Formula, Functional, Remark, "Formation energy relative to CH4(g), NH3(g) and H2(g) [eV]"
CH3N(C)CH2CNCH* on Co(0001), optB88-vdW//rev-vdW-DF2, the same calculation in rev-vdW-DF2 missed its lab check, 6.46